First-principles data

| crystal | symmetry | case | method | remark | result |
|---|---|---|---|---|---|
| amorphous In-Ga-Zn oxide (In:Ga:Zn = 1:3:2) | - | H atom (of a hydroxyl; nearest O at 1.000 and 1.54 Å; its O has Zn at 2.00 Å (which has 4 O), Zn at 2.06 Å (4 O), In at 2.26 Å (5 O)) at interstitial H (charge +1; as a hydroxyl; nearest metals Zn at 2.5 Å, In at 2.5 Å, Ga at 2.5 Å, Zn at 2.6 Å and In at 2.7 Å) | HSE06 on r²SCAN geometries | such values missed their lab check, which had only other elements; a learned potential made the glass | ²H quadrupole coupling constant C_Q 0.185 MHz; EFG tensor asymmetry 0.06 |
| amorphous SiO2 after drying, with 1.4 free OH/nm² and exposed, strained Si centers | - | Si atom (in C3H9Si; bonded to 3 C, and to O of the surface) of reacted SiHMe3 (split into C3H9Si (on O) and H (on Si)), coverage 0.69 per nm² | PBEsol ΔSCF on r²SCAN+rVV10 geometries | not checked against measurements; one small patch, and a learned potential made the glass; the surface is metastable, as it has a lower form; other products may be lower | core-level Si 2p3/2 binding-energy shift (relative to Si bonded to H and 3 C in gaseous SiHMe3) 0.51 eV |
| amorphous Al2O3 with 7.2 OH per 100 Å² of surface | - | reaction O-H* + MoCp2H2 → O-MoH2(C5H5)* + CpH (MoCp2H2 = bis(cyclopentadienyl)dihydridomolybdenum) at a full inhibitor layer of bis(dimethylamino)dimethylsilane (bound by SiMe2(NMe2)2 + H* → SiC4H12N* + C2H7N; 1.8 per nm²), 1.11 nm² cell, gas at 10 Pa | transition-state theory on HSE06-D3(BJ)//r²SCAN+rVV10 | not checked against measurements; one patch of a glass that a learned potential made; the slab has a lower form; with estimated vibrations | Arrhenius activation energy for reaction from the adsorbed state (250 °C) 2.56 eV; log10 of the first-order rate constant for reaction of the adsorbed species, in s⁻¹, at 250 °C -12.4; decadic logarithm of the reverse reaction rate constant, k in s⁻¹, at 250 °C 6.7; log10 of the reactive sticking coefficient at 250 °C -24.4 |
| an extra Al atom in amorphous In2O3 | - | charge +3, Fermi level at mid-gap, mean over cells' lowest sites | r²SCAN | not checked against measurements; a learned potential made the glass | heat of solution relative to bulk Al -7.39 eV; formation energy with μ_Al set to the energy of an isolated Al atom -10.98 eV |
| gaseous CF3CH2CF3 | - | name: 1,1,1,3,3,3-hexafluoropropane | ωB97X-D3(BJ) | - | Hirshfeld charge per F atom -0.08 e; Hirshfeld charge on each C atom that bears no H 0.21 e; Hirshfeld charge summed over the atoms of the CH2 moiety 0.04 e |
| O vacancy near the interface of SiO2 on Si0.75Ge0.25(001) strained to Si | - | 2.0 Å into the amorphous SiO2 from interface 1, total charge 0, reaction: Si-Si + H2 → Si-H + H-Si | RPBE | one path at one site in one model; may include a change elsewhere in the stack; not checked against measurements | E_TS − E(site⁰) − E(H2, gas) 2.45 eV; ΔE_FS vs. neutral site + H2(g) 0.31 eV |
| reaction chd* → cyclo[CH2CHCHCHCHCH]* + H* on Mo/N-terminated β-Mo2N(001) | - | chd: 1,3-cyclohexadiene | RPBE//rev-vdW-DF2 | not checked against measurements | reaction energy E_rxn, non-interacting separate adsorbates -0.07 eV |
| added Cu atom in a-SiN:H (H content 20 at.%) | - | charge +2, Fermi level at mid-gap, mean over cells' lowest sites | PBEsol on r²SCAN geometries | not checked against measurements; the glass is a bond-switching model; the glass settled further in some cells; the guest binds to a flaw of the glass in some cells | heat of solution relative to bulk Cu 3.56 eV; formation energy with μ_Cu set to the energy of an isolated Cu atom -0.52 eV |
| GaN | - | Ga-on-N antisite, charge +2, spin 1, about C3v symmetry, nucleus: Ga with 3 N at 1.90 to 1.92 Å and 1 Ga at 2.37 Å, 2.37 Å from the atom with the most spin, mean of 3 alike | DD-PBE0 on HSE06 geometries | the isotropic part lacks core polarization | isotropic hyperfine parameter a(⁶⁹Ga) 111 MHz; anisotropic part (A∥ − a_iso)/2 of the ⁶⁹Ga hyperfine interaction 32.1 MHz |
| substrate-free HfO2 film with a thickness of 12 cation layers, cut parallel to the (110) plane of the polar Pca21 crystal | - | polar axis c, bare | LDA on r²SCAN+rVV10 geometries | not checked against measurements | γ_surf (mean of both faces) 1.88 J m-2; E_rel (reference: bulk monoclinic P21/c) 405.0 meV per cation; E_rel of the parent crystal (reference: bulk monoclinic P21/c) 48.6 meV per cation; magnitude of the vacuum-level offset between the two faces 0.01 eV |
| clean Cu(111) | - | O atom (in C5O5W; bonded to C; one of 5 alike) of reacted W(CO)6 (split into C5O5W (on Cu) and CO (on Cu)), coverage 1.14 per nm² | r²SCAN ΔSCF on r²SCAN+rVV10 geometries | its lab check passed, but had no case like this; other products may be lower; a charge-transfer final state, so the main line may lie higher | O 1s core-level binding energy relative to E_F (calibrated against one experimental peak) 532.43 eV |
| the aqueous conversion of [SbCl(OH)2] (trigonal pyramidal, singlet) to [SbCl(OH)2(H2O)] (seesaw, singlet) | - | balanced by liquid water | ωB97M-V/SMD//B3LYP-D4 with no outer waters | not checked against measurements | change in standard Gibbs free energy at 25 °C 4.0 kJ mol⁻¹ |
| 4H-CSi | - | Si-site Fe, 4H polytype, charge +1, spin 3/2, on the hexagonal site of Si, about C3v symmetry, nucleus: C with 4 Si at 1.88 to 1.90 Å, 4.77 Å from the atom with the most spin, mean of 3 alike | PBEsol on HSE06 geometries | the ground state is unsure; not a gapped ground state in this method | ¹³C Fermi contact term a 2.91 MHz; ¹³C anisotropic hyperfine parameter b (A∥ = a + 2b) -0.24 MHz; atomic spin population (Voronoi partitioning) 0.007 electrons |
| gaseous SnMe2Ph | - | name: dimethyl(phenyl)tin | ωB97M-V//ωB97X-D3(BJ) | not checked against measurements | AIE 6.11 eV |
| Cs/1H-MoS2 free-standing monolayer with a four-S vacancy cluster made of two adjacent empty columns (one Cs atom) | - | - | RPBE on r²SCAN+rVV10 geometries | not checked against measurements | permeation barrier across the sheet, referenced to the landing site 6.51 eV |
| Au | Fm-3m | jump of one solute Mn atom into a neighboring Au vacancy, 2.92 Å jump with fractional vector 0, 0.5, 0.5 | RPBE | not checked against measurements | forward hop barrier 0.55 eV |
| antipolar Pbca phase of ZrO2 with Al substituted on 18.8% of the cation sites and 4.69% of the O sites vacant for charge compensation | - | stress-free, one quasi-random Zr26Al6O61 cell | LDA | not checked against measurements; the polar phase is strongly distorted | ΔE relative to the polar Pca2_1 phase -14.0 meV per formula unit |
| Hf-substituted rutile TiO2 (6 Hf_Ti per 8-f.u. cell) | - | one quasi-random cell, stress-free, space group Cm | r²SCAN+rVV10 | not checked against measurements | O contribution to the valence band maximum 0.99; Ti character of the CBM 0.85; O character of the CBM 0.09; Hf character of the CBM 0.06 |
| a shorted capacitor of tetragonal (P4mm) BaTiO3 (001) between SrO-ended SrRuO3(001) electrodes | - | 17 cation planes thick, ending in TiO2, at -0.6% biaxial strain, cubic perovskite SrRuO3 strained to fit the film, abrupt single-domain model | r²SCAN+rVV10 | the same calculation in HSE06 missed its lab check; sensitive to spin | electron barrier height for polarization directed away from the interface 1.20 eV; Φ_n (P pointing toward the interface) 0.30 eV; E_F − E_V at the interface that the polarisation points away from 1.03 eV; hole barrier height for polarization directed toward the interface 1.92 eV |
| a-In-Zn-O (cation ratio In:Zn = 5:1) | - | O atom (bonded to 4 In at 2.08 to 2.43 Å), defect-free, quenched sample 2 | HSE06 on r²SCAN geometries | such values missed their lab check; a learned potential made the glass | C_Q (e²qQ/h) of ¹⁷O 2.40 MHz |
| monoclinic HfO2(010) between TiN(001) electrodes with 3.7 more O per nm² | - | O atom (bonded to 3 Hf at 2.02 to 2.16 Å; 2.7 Å from the defect's centre; 4.4 Å into the monoclinic HfO2(010) from the electrode's outer plane) at C on O's site (2.2 Å into the monoclinic HfO2(010) from the electrode's outer plane) in a stack | r²SCAN ΔSCF | atoms' shifts narrowly missed their lab check; one small model of the interface; the oxide's binding energies are probably too high | O 1s core-level binding energy referenced to E_F and calibrated against one experimental peak 530.25 eV |
| isolated Zr⁰–Bi⁰ atom pair | - | lowest electronic state found, positive if the Bi end is positive | scalar-relativistic r²SCAN | - | dipole moment μ at an interatomic distance of 1.4 Å -1.60 D; dipole moment μ at an interatomic distance of 1.5 Å -1.61 D; dipole moment μ at an interatomic distance of 1.6 Å -1.42 D; dipole moment μ at an interatomic distance of 1.8 Å -2.06 D; dipole moment μ at an interatomic distance of 2 Å -2.88 D; dipole moment μ at an interatomic distance of 2.2 Å -3.86 D |
| MoSi2 | I4/mmm | random substitution of silicon by phosphorus, 12.2 per 100 lattice sites, or 18% of the Si sites | GGA-PBEsol | - | D_calc 6.41 g/cc; ΔV/V_0 vs. the defect-free crystal with equal site count (uncertainty ≥ 0.5 percentage points) -0.3 % |
| splitting of CHNH2* into NH2* and CH* on the silicon-terminated (021) face of ZrSi2 (c the shortest axis, b the longest) | - | - | rev-vdW-DF2 | this method missed its lab check | barrier height from the adsorbed reactant to the transition state 1.30 eV |
| B20 RuSi | - | Si-site As, with the pure elements as reservoirs | rev-vdW-DF2 with HSE06 band edges | an unsure finite-size correction; not checked against measurements | energy of defect formation with the Fermi level at the gap centre 1.25 eV; ground-state defect charge for E_F − E_V = E_g/2 1 e |
| S replacing Ni at a (111) twin boundary in NiSi (MnP-type) | - | 2.63 solute atoms per nm² | LAK + Landauer transport | the same calculation in r2SCAN missed its lab check on pure metals' clean boundaries; may not be converged | excess specific resistance relative to the clean boundary 0.21 fΩ m²; resistance–area product (RA) 1.84 fΩ m²; mean reflection coefficient for electrons 52.8 %; area-normalised Landauer conductance, G/A 0.2868 ×10¹⁵ S/m² |
| reaction Rh(hfac)* → Rh* + hfac* on Rh(111) | - | hfac: hexafluoroacetylacetonate | rev-vdW-DF2 | this method puts whole depositions too far uphill | reaction energy E_rxn, non-interacting separate adsorbates 0.09 eV |
| (10-10) face of AlN whose topmost Al atoms each carry one NH2 and whose topmost N atoms each carry one H | - | band of the scissor of NH2 bonded to Al and Hf (mixed with the scissor of NH2 bonded to Al; one mode per cell) at the reacting site after the step N-H* + HfCl4 → N-HfCl3* + HCl, 0.9 nm² cell | r²SCAN+rVV10 | noisy force constants; the product may have lower forms | ν̃_harm 1545 cm-1; harmonic frequency with H replaced by D 1137 cm-1 |
| gas-phase dissociation RuCp(dmpd) → Ru(dmpd) + Cp | - | dmpd: 2,4-dimethylpentadienyl | r²SCAN-D4//ωB97X-D3(BJ) | not checked against measurements | bond dissociation energy at 0 K 5.21 eV |
| low-density amorphous InGaZnO4 (5.24 g/cm³) | - | Zn atom (bonded to 4 O; 3.29 Å from the defect) at an O vacancy (charge 0; the missing O was bonded to 2 Ga and 2 Zn; nearest metals Ga at 1.5 Å, Ga at 1.6 Å, Zn at 2.5 Å, Zn at 3.3 Å and Zn at 3.6 Å) | LAK on r²SCAN geometries | such values missed their lab check; a learned potential made the glass | ⁶⁷Zn C_Q 41.9 MHz |
| surface reaction SiF2N(CH3)2_ads → N(CH3)2_ads + SiF2_ads at the Co/Si-terminated (100) surface of CoSi | - | - | harmonic transition-state theory on optB88-vdW//rev-vdW-DF2 | the same calculation in rev-vdW-DF2 missed its lab check on barriers | log10 of the forward rate coefficient in s⁻¹ at 200 °C 4.5; log10 of the forward rate coefficient in s⁻¹ at 300 °C 6.1; log10 of the forward rate coefficient in s⁻¹ at 400 °C 7.2; log10 of the reverse reaction rate per site in s⁻¹ at unit coverages and 300 °C 10.3 |
| the gas-phase dissociation TiCl3(NEt2) → TiCl3 + NEt2 | - | - | B2GP-PLYP-D3(BJ)//ωB97X-D3(BJ) | not checked against measurements | bond dissociation energy at 0 K 3.44 eV |